r²SCAN predicts that the (11-20) surface of Sr3CaRhO6 [R-3c] (ending in 2 Sr over 2 O) has an outward displacement of the outermost Sr atoms relative to the slab centre of -0.24 Å.
r2SCAN+rVV10 gives the (111) surface plane of B1 lead sulfide (top layer half a layer of Pb, then S) an outward displacement of the outermost Pb atoms relative to the slab centre of -0.33 Å.
r²SCAN predicts that the (110) surface of Zr8N7 [C2/m] (ending in half a plane of N over 2 Zr) has an outward displacement of the outermost N atoms relative to the slab centre of -0.22 Å.
r²SCAN gives the (100) surface plane of La3Ni4Ge4 [Immm] (top layer La3Ni4Ge4, then La3Ni4Ge4) an outward displacement of the outermost La atoms relative to the slab centre of -0.13 Å.
r²SCAN predicts that the (100) surface of Cd3SiO5 [P4/nmm] (ending in half a plane of Cd over O) has an outward displacement of the outermost Cd atoms relative to the slab centre of -0.53 Å.
r²SCAN predicts that the (011) surface plane of SrBON [P21/c] (top layer SrN, then SrO) has an outward displacement of the outermost N atoms relative to the slab centre of -0.09 Å and an outward displacement of the outermost Sr atoms relative to the slab centre of -0.23 Å.
r²SCAN predicts that the (103) surface plane of AgCuAl2Se4 [I-42m] (top layer half a layer of Ag, then Se) has an outward displacement of the outermost Ag atoms relative to the slab centre of -0.83 Å.
r²SCAN predicts that the (211) surface plane of Ca6Ag16N [Im-3m] (top layer half a layer of Ca2Ag2, then 2 Ag) has an outward displacement of the outermost Ca atoms relative to the slab centre of -0.29 Å and an outward displacement of the outermost Ag atoms relative to the slab centre of -0.08 Å.
r2SCAN+U gives the (100) surface plane of fresnoite-type K2V3O8 (top layer K, then O and VO) an outward displacement of the outermost K atoms relative to the slab centre of -1.37 Å.
r²SCAN gives the (001) surface plane of Zn2SnSiAs4 [I-42m] (top layer half a layer of Zn, then 2 As) an outward displacement of the outermost Zn atoms relative to the slab centre of -1.07 Å.
r²SCAN predicts that the (100) surface plane of CaPdSn [Pnma] (top layer Ca, then Sn) has an outward displacement of the outermost Ca atoms relative to the slab centre of -0.26 Å.
r²SCAN predicts that the (111) surface plane of cubic dysprosium oxide (top layer 3 O, then 3 O and 3 O) has an outward displacement of the outermost O atoms relative to the slab centre of -0.08 Å.
r2SCAN+U+rVV10 predicts that the (101) surface plane of C6H12N2NiO6 [P21] (top layer H (out of CH), then OH3 (out of CONH3), H, half a layer of H, H, CN (out of CONH3), CN, CH, 2 H, C (out of CH) and Ni) has an outward displacement of the outermost H atoms relative to the slab centre of -1.45 Å.
r²SCAN gives the (100) surface plane of Zr2CoH5 [P4/ncc] (top layer H, then Zr) an outward displacement of the outermost H atoms relative to the slab centre of -0.06 Å.
r²SCAN gives the (010) surface plane of indium tantalate (InTaO4) [Pnc2] (top layer O, then O) an outward displacement of the outermost O atoms relative to the slab centre of 0.08 Å.
r²SCAN gives the (101) surface plane of SrSi2B2O8 [Pnma] (top layer half a layer of O, then Sr) an outward displacement of the outermost O atoms relative to the slab centre of 0.01 Å.
r²SCAN gives the (010) surface plane of SrZnTi2O6 [C2/c] (top layer Zn, then 2 O and Sr) an outward displacement of the outermost Zn atoms relative to the slab centre of -0.75 Å.
r²SCAN predicts that the (10-11) surface plane of hexagonal Laves phase MgCo2 (top layer half a layer of Co, then MgCo) has an outward displacement of the outermost Co atoms relative to the slab centre of -0.18 Å.
r²SCAN gives the (10-10) surface of Tl [P63/mmc] (ending in Tl over Tl) an outward displacement of the outermost Tl atoms relative to the slab centre of -0.16 Å.
r²SCAN gives the (100) surface plane of Zr3Ta3N [Fd-3m] (top layer half a layer of Ta2N2, then 2 Ta) an outward displacement of the outermost Ta atoms relative to the slab centre of -0.23 Å and an outward displacement of the outermost N atoms relative to the slab centre of -1.04 Å.
r2SCAN+rVV10 predicts that the (110) surface plane of CdGa2SnAs4 [I-42m] (top layer half a layer of Ga2As2, then CdSnAs2) has an outward displacement of the outermost Ga atoms relative to the slab centre of -0.91 Å and an outward displacement of the outermost As atoms relative to the slab centre of -0.35 Å.
r2SCAN+rVV10 predicts that the (10-10) surface plane of cinnabar-type mercury selenide (top layer Se, then Hg) has an outward displacement of the outermost Se atoms relative to the slab centre of 0.10 Å.
r²SCAN gives the (001) surface plane of Ca2TiO4 [I4/mmm] (top layer O, then Ca) an outward displacement of the outermost O atoms relative to the slab centre of 0.00 Å.
r²SCAN gives the (20-21) surface plane of MnPdSi [P-62m] (top layer half a layer of Pd, then MnSi, pattern: 2 of 2 that end so) an outward displacement of the outermost Pd atoms relative to the slab centre of -0.24 Å.